r2SCAN+rVV10 run on boron nitride in P6₃/mmc, layered hexagonal phase, uniaxial tensile stress along [10-10], transverse stresses relaxed finished: minimum B–N distance at maximum stress among atoms that are neighbors in the unstrained crystal = 1.46 Å, max. B-N interatomic distance at max. stress (zero-strain neighbor list) = 1.76 Å